[DFT-PBEsol] Zr2Nb3N5 (R-3m), at 20 GPa: mean atomic volume = 10.4 Å3/atom
[DFT-r2SCAN] HfWO₅ (Pmn2₁, #31): distance from Hf to its farthest first-shell neighbor = 2.106 Å
[HSE06@PBE] CdHgS₂ (R3m, #160), +2.4% biaxial strain parallel to (0001), zero out-of-plane strain: computed E_gap = 0.89 eV
[DFT-PBE] PbAl2CGe (P3m1): D(E) averaged from about 0.2 eV below to about 0.2 eV above E_F = 0.237 states/eV per atom